Simulation summary

CCSD(T)//ωB97X-D3(BJ) run on gas-phase dissociative ionization e⁻ + Si(NH2)(OMe)2 → Si(OMe)2⁺ + NH2 + 2 e⁻ (remark: not checked against measurements) finished: thermochemical threshold energy at 0 K = 11.01 eV
B2GP-PLYP-D3(BJ)//ωB97X-D3(BJ) run on gas-phase dissociative ionization e⁻ + CF3CF=CHF → CHF=CF + CF3⁺ + 2 e⁻, parent molecule: (Z)-1,2,3,3,3-pentafluoropropene (remark: this method's mean absolute error is over its lab check's limit) finished: thermochemical threshold energy at 0 K = 13.69 eV
B2GP-PLYP-D3(BJ)//ωB97X-D3(BJ) run on electron-induced dipolar dissociation of gaseous SnH2I into H⁻ and SnHI⁺ (remark: not checked against measurements) finished: thermochemical threshold energy at 0 K = 9.64 eV
CCSD(T)//ωB97X-D3(BJ) run on electron-induced cleavage of a free ScCl3(CO) molecule into neutral ScCl3, the CO⁺ fragment ion and 2 outgoing electrons (remark: not checked against measurements) finished: thermochemical threshold energy at 0 K = 14.73 eV
r2SCAN-D4//ωB97X-D3(BJ) run on dissociative (e, 2e) ionisation of an isolated Zn(allyl) molecule into allyl⁺ and atomic zinc (remark: not checked against measurements) finished: thermochemical threshold energy at 0 K = 8.41 eV
CCSD(T)//ωB97X-D3(BJ) run on gas-phase dissociative ionization e⁻ + SnH3(vinyl) → SnH3⁺ + C2H3 + 2 e⁻ (remark: not checked against measurements) finished: thermochemical threshold energy at 0 K = 10.86 eV
B2GP-PLYP-D3(BJ)//ωB97X-D3(BJ) run on gas-phase dissociative ionization e⁻ + Rh(Me-amd)(C2H4)2 → Rh(Me-amd)(C2H4)⁺ + C2H4 + 2 e⁻, Me-amd: N,N'-dimethylacetamidinato (remark: not checked against measurements) finished: thermochemical threshold energy at 0 K = 8.31 eV
PBE0-D3(BJ)//ωB97X-D3(BJ) run on the gas-phase dissociative ionization e⁻ + SnMe3(NSi2H6) → SnMe3 + NSi2H6⁺ (rearranged) + 2 e⁻ (remark: not checked against measurements) finished: thermochemical threshold energy at 0 K = 9.50 eV
B2GP-PLYP-D3(BJ)//ωB97X-D3(BJ) run on gas-phase dissociative electron attachment e⁻ + Co(EtCp) → Co⁻ + EtCp (remark: not checked against measurements) finished: thermochemical threshold energy at 0 K = 2.01 eV
PBE0-D3(BJ)//ωB97X-D3(BJ) run on the gas-phase dissociative electron attachment e⁻ + Nb(NtBu)F2 → Nb(NtBu)F + F⁻ (remark: not checked against measurements) finished: thermochemical threshold energy at 0 K = 3.06 eV
PBE0-D3(BJ)//ωB97X-D3(BJ) run on gas-phase dissociative electron attachment e⁻ + BHMe2 → BMe2 + H⁻ (remark: not checked against measurements) finished: thermochemical threshold energy at 0 K = 3.64 eV
PBE0-D3(BJ)//ωB97X-D3(BJ) run on the gas-phase dissociative electron attachment e⁻ + C2F5CH2OH → CF3CF2CHOH⁻ (rearranged) + H, parent molecule: 2,2,3,3,3-pentafluoro-1-propanol (remark: not checked against measurements) finished: thermochemical threshold energy at 0 K = 0.31 eV